Calculated properties

Within GGA-PBEsol, K2Ca2AsP in P-4m2 is found to have an elastic constant C33 of 60.86 GPa, an elastic constant C44 of 8.71 GPa, a Poisson's ratio (Hill average) of 0.318, a longitudinal speed of sound in a polycrystal of 4.520 km/s, a transverse speed of sound in a polycrystal of 2.336 km/s and an elastic Debye temperature of 247.9 K.

GeSi7C8 in P-4m2 was studied in TASK (remark: doubtful), where its electron effective mass equals 0.31 m_e.

Within r2SCAN+SOC, ordered Hf0.5Zr1.5Hg in P4mm is found to have a density of states within about 0.2 eV of the Fermi level of 0.826 states/eV per atom.

MgScCuZn intermetallic in F-43m was studied in SevenNet-l3i5 (machine-learned potential), where its shear modulus (Hill average) equals 29.35 GPa, its Young's modulus (Hill average) equals 78.58 GPa, its elastic constant C11 equals 107.6 GPa, its elastic constant C12 equals 67.82 GPa, its elastic constant C44 equals 38.11 GPa and its Poisson's ratio (Hill average) equals 0.339.

ordered TaSe0.75S1.25 in P3m1 was studied in rVV10, where its formation energy equals -0.98 eV/atom.

Na2AcYTe2S2 in P2/m was studied in r²SCAN, where its density equals 4.609 g/cm³, its mean distance to the nearest neighbour equals 2.956 Å, its lattice constant a equals 7.613 Å, its lattice constant b equals 4.363 Å, its lattice constant c equals 7.692 Å and its β of the conventional cell equals 106.1 °.

K2MnI5Br in I4mm (at the lattice parameters of Rb2MnI5Br) was studied in GGA-PBEsol, where its calculated band gap equals 0.00 eV.

Within GGA-PBEsol, NaLaIn2Cl6 (sodium lanthanum indium chloride) in R3 (remark: doubtful) is found to have an electron effective mass of 6.46 m_e.

MgZn2In2O6 (magnesium zinc indium oxide) in R3m was studied in GGA-PBEsol, where its bulk modulus equals 137 GPa.

Zr2SiPTe2 in P-4m2 was studied in r2SCAN+D3(BJ) (remark: without LO-TO splitting), where its highest zone-center phonon equals 374 cm-1.

Within r2SCAN+SOC, Na2BaSrAs2 in P-4m2 is found to have an energy of mixing from NaSrAs and NaBaAs in the F-43m structure of 5.995 meV/atom.

LaGaSe2 (lanthanum gallium selenide) in Pm was studied in r²SCAN, where its volume equals 25.0 Å³/atom.

Within BEEF-vdW, TiCr2CN2 in P3m1 is found to have a magnetic moment of 0.09 μB/atom.

ordered HgSe0.5Te0.5 in I-42d was studied in PET-OMAD-S (machine-learned potential), where its formation energy equals -0.16 eV/atom.

Within r²SCAN, Ga5Sb2As3 in Cm is found to have a density of 5.411 g/cm³, a mean distance to the nearest neighbour of 2.491 Å, a lattice constant a of 13.73 Å, a lattice constant b of 4.146 Å, a lattice constant c of 10.13 Å and a β of the conventional cell of 119.6 °.

Within PET-OMat-S+D3(BJ) (machine-learned potential), LiBSe2 in I-42d is found to have a volume of 17.2 Å³/atom.